First-principles data

Calculations on the (100) surface of TaNb2As in I-4 (10.3 Å film) with BEEF-vdW yield an E_vac − E_F of 4.06 eV.

With HISS, we obtain for a thin film exposing the (100) face of Ni5Ge (about 11 Å thick, with Co for the outermost Ni) (remark: doubtful) an E_vac − E_F of 4.05 eV.

With PBEsol, we obtain for the (110) surface of ThSi2-type YSi2 in I41/amd (8.3 Å film) an E_vac − E_F of 3.86 eV. In the lab, YSi2 (phase not stated) shows a work function of 3.48 eV (thermionic emission).

With vdW-DF-cx, we obtain for a Sc2As(0 0 1) slab in P4/nmm, no. 129 (22.3 Å film) an E_vac − E_F of 2.80 eV.

Calculations on a TiIrGe(0 0 1) slab in Pnma, no. 62 (7.3 Å film) with r2SCAN yield an E_vac − E_F of 4.17 eV.

Calculations on a thin film exposing the (100) face of RhNi3 (about 8 Å thick ({0001} on the underlying hexagonal axes), with Fe for the outermost Ni) with r2SCAN yield an E_vac − E_F of 5.15 eV.

With vdW-DF2, we obtain for a CoNi2Zn(11-20) slab in R-3m, no. 166 (7.5 Å film) an E_vac − E_F of 4.85 eV.

Calculations on a Fe5Pt3PdNi(1 1 0) slab in P4mm, no. 99 (3.8 Å film) with PBEsol yield an E_vac − E_F of 4.98 eV.

Calculations on a ScZrTe(0 0 1) slab in P4/nmm, no. 129 (7.9 Å film) with HSE06 yield an E_vac − E_F of 2.69 eV.

Calculations on a ZrNbGa(1 0 0) slab in P4/nmm, no. 129 (5.7 Å film) with optB88-vdW yield an E_vac − E_F of 3.87 eV.

With r2SCAN, we obtain for the (101) surface of YCu4Zn2 in I4/mmm (7.8 Å film) an E_vac − E_F of 4.59 eV.

Calculations on a LaRhAl2(1 1 0) slab in Cmcm, no. 63 (11.8 Å film) with HSE06 yield an E_vac − E_F of 4.31 eV.

Calculations on the (100) surface of SnGe7C2 in I-4m2 (5.6 Å film) with PBEsol (remark: doubtful: the cells may differ in a second way, such as a distortion that only some of them made, so their differences needn't come from the stated change) yield an E_vac − E_F of 4.71 eV.

With PBEsol, we obtain for a Mn5Ni(10-10) slab in P-62m, no. 189 (7.4 Å film) (remark: doubtful) an E_vac − E_F of 3.82 eV.

With r2SCAN, we obtain for a HfCoSi2(0 0 1) slab in Cmcm, no. 63 (13.6 Å film) an E_vac − E_F of 4.47 eV.

With HSE06, we obtain for a MnPt2Sn4(10-11) slab in R-3m, no. 166 (11.1 Å film) an E_vac − E_F of 4.27 eV.